1. monoclinic MgCa2TeO6 (space group #12): SevenNet-0+D3(BJ) (machine-learned potential) elastic Debye temperature 537.8 K
2. tetragonal Al2CuAsS2 (space group #119): N12 elastic Debye temperature 397.9 K
3. orthorhombic RuWV4 (space group #65): HSE06 elastic Debye temperature 474.7 K
4. rhombohedral BiK2LiBr6 (space group #146): PBEsol elastic Debye temperature 120.5 K
5. orthorhombic Al4Ni2ScY (space group #38): PBEsol elastic Debye temperature 485.5 K
6. orthorhombic AlZn2Ba2 (space group #71): PBEsol elastic Debye temperature 197.6 K
7. Rh4GaAlSn2 (space group Pmmm): PBEsol elastic Debye temperature 327.3 K
8. CsAcS2 (space group P63/mmc): LDA elastic Debye temperature 201.2 K
9. tetragonal Ga2Se5 (space group #87): PBEsol elastic Debye temperature 239.8 K
10. tetragonal GaLaLi2O4 (space group #121): HSEsol elastic Debye temperature 480.8 K
11. orthorhombic BeGePAs (space group #24): PET-MAD-S 1.6 (machine-learned potential) elastic Debye temperature 456.4 K
12. AgInZrSe3 (space group P21/m): PBEsol elastic Debye temperature 207.1 K
13. hexagonal AlZr4B7 (space group #187): PET-OMAD-S (machine-learned potential) elastic Debye temperature 793.3 K
14. TaPt3 (space group P4/mmm): HSE06 elastic Debye temperature 288.0 K
15. Ta2NbCN2 (space group Pm): HSE06 elastic Debye temperature 579.4 K
16. LiBSe2 (space group I-42d): PBEsol elastic Debye temperature 331.8 K
17. tetragonal Ag2Ba2SeTeH2 (space group #99): HISS+SOC elastic Debye temperature 215.3 K
18. trigonal ScLiTe2 (space group #164): HSE06 elastic Debye temperature 253.8 K
19. orthorhombic Zr2Hf2CN3 (space group #65): PBEsol elastic Debye temperature 594.1 K
20. monoclinic Hg5SSeTe3 (space group #8): Stillinger-Weber (force field) elastic Debye temperature 152.2 K
21. orthorhombic V4CoTiHf2Ge4 (space group #38): PET-OMat-S (machine-learned potential) elastic Debye temperature 304.7 K
22. rhombohedral Mg2SeTe (space group #166): WC elastic Debye temperature 325.3 K
23. tetragonal PbSnZnBeAs4 (space group #82): MACE-MPA-0 (machine-learned potential) elastic Debye temperature 236.3 K
24. CsRb2I3 (space group P-3m1): LDA elastic Debye temperature 123.7 K